Computed values

1. Ni growth on Ni(111) by thermal ALD with Ni(iPr-dad)2, O2 and H2 pulses, in that order, doses: 10 Pa for 2 s then 100 Pa for 10 s then 100 Pa for 10 s, with 5 s purges, iPr-dad: 1,4-diisopropyl-1,4-diazabutadiene: a mean-field microkinetic model on r²SCAN+rVV10//rev-vdW-DF2 (worse than guessing on published processes) (remark: this model missed its lab check; the model has no sink for the precursor's carbon, so any that stays limits growth; self-limited growth, with solid C favoured) net GPC (Ni, 200 °C) 0.55 atoms/nm²